First-principles data

| compound | symmetry | system | functional | remark | result |
|---|---|---|---|---|---|
| (111) surface of SrF₂ | - | top Sr atom (originally bonded to 7 F) carrying 1 Me2amd (the surface has 1 F fewer; Me2amd = N,N'-dimethylacetamidinate), A = 1.29 nm² per surface cell | r2SCAN+rVV10 | - | Bader charge on Sr 1.71 e; combined Bader charge of the ligands -0.81 e; outward movement of the Sr atom 0.07 Å; smallest bond length linking the strontium atom to the surface 2.46 Å; number of bonds still linking the Sr atom to the surface 6 |
| Zn2SnO4 | P4122 | Sr on Sn's site | r2SCAN | this charge state isn't settled | Bader charge on Sr for defect charge state q = +1 1.58 e |
| orthorhombic O₃PbZr | - | substitutional strontium on the lead site, at the 4h position with 8 O nearest neighbours, average bond length 2.73 Å | r2SCAN | this charge state isn't settled | Bader charge on Sr for defect charge state q = 0 1.63 e; Bader charge on Sr for defect charge state q = -2 1.62 e |
| B1 MgO | - | substitutional strontium on the magnesium site | r2SCAN | - | Bader charge on Sr for defect charge state q = 0 1.44 e |